Calculated properties

## (101)-oriented α-cristobalite SiO2 with 4.9 single surface silanol groups per square nanometer, etch step (*O)SiF3 + HF(g) + NH3(g) → *OH + NH3(g) + SiF4(g) (HF breaking the last Si-O back bond, with NH3 as the proton's relay), 1.63 nm² cell
HSE06-D3(BJ)//r2SCAN+rVV10 results
remark: not checked against measurements; a proton is already shared or passed in the adsorbed state
co-adsorption energy of the two reactant molecules (negative if bound): -1.75 eV

## β-Si3N4(0001) with 6.0 F and 6.0 NH per nm², etch step (*N)SiF3 + HF(g) + HF(g) → *NH + HF(g) + SiF4(g) (HF breaking the last Si-N back bond, with a second HF as the proton's relay; once the site has reacted with 2 HF), 1.50 nm² cell
RPBE//r2SCAN+rVV10 results
remark: not checked against measurements
co-adsorption energy of the two reactant molecules (negative if bound): -0.31 eV
relative energy of the separated products (separated reactants = 0): -1.35 eV
adsorbed product complex energy with respect to the isolated reactants: -1.28 eV
ΔE_des for removal of both gas-phase products: -0.07 eV